{"formula": "SrY₃Pt₈", "sg": "No. 156", "xc": "r2SCAN", "formation enthalpy [eV atom⁻¹]": -1.0}
{"formula": "Sr₂MgCu₂", "sg": "No. 71", "xc": "r2SCAN", "unscreened Drude plasma energy [eV]": 4.34, "lowest bare plasma energy over all polarisations [eV]": 3.33, "first (lowest) plasmon energy [eV]": 8.56, "−Re(ε)/Im(ε) at a wavelength of 633 nm": 1.2, "solar-weighted absorptance of an optically thick sample [%]": 30, "luminous transmittance of a 10 nm thick film [%]": 45}